Task: estimate the harmonic transition-state theory on r²SCAN+rVV10//rev-vdW-DF2 result for the reaction SiH2Br* → SiHBr* + H* on Mo(321) (remark: the same calculation in rev-vdW-DF2 missed its lab check on barriers; the saddle has no imaginary mode on a rigid slab).
Answer: log10 of the forward rate coefficient in s⁻¹ at 200 °C 12.4, log10 of the forward rate coefficient in s⁻¹ at 300 °C 12.4, log10 of the forward rate coefficient in s⁻¹ at 400 °C 12.4 and common logarithm of the rate constant of the back reaction in s⁻¹ per site, at 300 °C and unit coverages 4.7